Calculated properties

Task: estimate the r²SCAN result for a neutral In vacancy (site 2 of 6) in In6PAs4Sb (P3m1) (36-atom cell).
Answer: average outward breathing displacement of the defect's nearest neighbours -0.067 Å and maximum displacement of a host atom from its unrelaxed position 0.389 Å